First-principles data

A surface Si atom (bonded to O and 2 Ge, and to F of the adsorbate; 0.7 Å below the adsorbate-free surface's top heavy atom) beside reacted SF6 (split into F4S (with no bond to the surface) and 2 × F (on Si)) on Si0.5Ge0.5(100) with every Si–Ge dimer saturated by OH (on Si) and H (on Ge), adjacent dimers in a row oppositely oriented (θ = 0.82 nm⁻²) was studied in PBEsol ΔSCF on r2SCAN+rVV10 geometries (remark: its lab check passed, but had no case like this; one random arrangement of the alloy; other products may be lower), where its core-level Si 2p3/2 binding energy (from the vacuum level of the adsorbate-free surface, calibrated to one measured line) equals 105.65 eV and its core-level Si 2p3/2 binding-energy shift (relative to the substrate's own line) equals 1.89 eV.
Within r2SCAN+rVV10//rev-vdW-DF2, loss of CH3CH(CH2)CH3 from adsorbed Al(CH3CH(CH2)CH3)I, giving AlI* + CH3CH(CH2)CH3* on Al-terminated D023-ZrAl3(110) (remark: the same calculation in rev-vdW-DF2 missed its lab check) is found to have an activation barrier from the adsorbed reactant of 0.48 eV.
A Rh_{Mg} center in MgZn3Se4 (P-43m) (ordered alloy, chemical potentials referenced to the elemental phases) was studied in r2SCAN with HSE06 band edges (remark: not checked against measurements), where its formation energy with Fermi level in mid gap equals 3.58 eV and its most stable charge with Fermi level in mid gap equals 0.00 e.
Within PBEsol on HSE06 geometries, an Y_{Hf} center in HfO2 (Pca21) (charge +1, spin 1, about C1 symmetry, nucleus: Hf with 7 O at 2.05 to 2.21 Å, 4.2 Å from the atom with the most spin) (remark: a lower, rearranged state exists; the defect's images may have set the spin's place; the electron may be partly the host's own) is found to have a net spin on the atom (in its Voronoi cell) of -0.012 electrons.